DFT results

- Ba$_2$CuO$_3$ (space group Immm, #71), Bi incorporated on the Cu sublattice (Bi$_{Cu}$), 1 in every 5 substituted: BEEF-vdW (remark: doubtful: the average over energy may be far from the value at the Fermi level itself, and can even change the other way) density of states N(E) averaged over approximately E$_F$ ± 0.4 eV 0.150 states/eV per atom
- Pd$_8$GaTe$_2$ (space group P-1, #2): DFT (PBEsol) density of states N(E) averaged over approximately E$_F$ ± 0.4 eV 0.418 states/eV per atom
- Hf$_5$AlPb$_2$ (space group I4/mcm, #140), (101) facet, 12.3 Å slab: PET-MAD-S 1.6 (machine-learned potential) γ$_{surf}$ 1.66 J/m²
- Cr$_3$PtN (space group Pm-3m, #221), B incorporated on the N sublattice (B$_{N}$), 1 in every 8 substituted: DFT (PBEsol) density of states N(E) averaged over approximately E$_F$ ± 0.4 eV 1.226 states/eV per atom, spin polarisation near the Fermi level -0.34 %, largest atomic spin magnetic moment 0.316 μ_B
- Ti$_3$Pd$_5$ (space group P4/mmm, #123), Be incorporated on the Pd sublattice (Be$_{Pd}$) (next to 2 Pd and 8 Ti), with 10% beryllium: r2SCAN meta-GGA density of states N(E) averaged over approximately E$_F$ ± 0.4 eV 0.655 states/eV per atom
- Mg2Cd2STe3 (space group Cm), (010) surface, 6.7 Å film: DFT (PBEsol) ionization potential 5.56 eV
- SrGaSi (space group I4$_1$md, #109): r2SCAN meta-GGA density of states N(E) averaged over approximately E$_F$ ± 0.4 eV 0.396 states/eV per atom
- Ti2FeCoSb2 (space group I-42d), (110) surface, 4.1 Å film: PET-OMat-S (machine-learned potential) γ$_{surf}$ 1.49 J/m²